Computed values

formula & symmetry & measured & functional & bulk modulus [GPa] \\
\hline
RbCl & P63/mmc & RbCl (Fm-3m): bulk modulus 15.6 GPa (ultrasonic) & r²SCAN & 16 \\
trigonal MgAs$_{2}$O$_{6}$ & P$\bar{3}$1m & - & r²SCAN & 152 \\